Simulation summary

LDA predicts that Al substituting for Sn in trigonal SnGeSe₃ (space group #162) (1/6 substitution) has a density of states within about 0.4 eV of the Fermi level of 0.313 states/eV per atom. PET-OMat-S (machine-learned potential) gives cubic V₂MoMn (space group #225) a volume of 13.2 Å³ per atom. r²SCAN+SOC predicts that a neutral Rh-on-Lu antisite defect (8-fold site) in hexagonal Lu₅Rh₃ (space group #193) (32-atom cell, Rh-rich growth conditions) (remark: doubtful: it includes the strain energy of another functional's geometry) has a formation energy of -1.36 eV. HSE06 predicts that a neutral missing F atom (site 2 of 3) in monoclinic Rb₂KYF₆ (space group #14) (simulation box of 40 atoms) has a calculated widest gap near the Fermi level of 6.551 eV, a calculated gap between filled and empty levels of 1.207 eV, a net spin moment of the cell of 1 μB and a largest spin moment on one atom of 0.045 μB. r2SCAN predicts that a (101̄0)-oriented surface of hexagonal Hf₃RhPd₂Al₃ (space group #189) (film thickness 18.6 Å) has a calculated band gap of 0.00 eV. N12 gives Pb substituting for Cr in monoclinic Ca₂CrTaO₆ (space group #12) (1/4 substitution) (remark: not the ground state; doubtful: the moment doesn't fit the electron count, so bands are partly filled on this k-mesh) a net spin moment of the cell of 9.108 μB and a largest spin moment on one atom of 2.692 μB. rVV10 gives a sheet of Sb4STe5 (space group C2/m) (1 layer) an electron affinity of 4.55 eV. r2SCAN predicts that a (0001)-oriented surface of rhombohedral Ti₂VMo₂ (space group #166) (film thickness 4.5 Å) has a mean distance to the nearest neighbour of 2.423 Å, a distance between the film's outermost nuclei of 3.226 Å and a shortest distance between two atoms of 2.363 Å. r²SCAN+rVV10 predicts that LaPdNiSb2 (space group P4/nmm) has a calculated band gap of 0.00 eV. HSE06 predicts that the (110) surface of half-Heusler LiZnAs (space group F-43m) (8.3 Å film) has an electron affinity of 2.74 eV. r2SCAN gives a neutral missing Al atom in hexagonal V₄AuAlC₂ (space group #187) (simulation box of 32 atoms) a density of states within about 0.4 eV of the Fermi level of 0.602 states/eV per atom. r2SCAN gives tetragonal La₂FeAlC (space group #123) an elastic constant C13 of 16.55 GPa, an elastic constant C33 of 122.0 GPa, an elastic constant C44 of 37.90 GPa, a largest spin moment on one atom of 2.047 μB, a Poisson's ratio (Hill average) of 0.244 and a longitudinal speed of sound in a polycrystal of 4.295 km/s.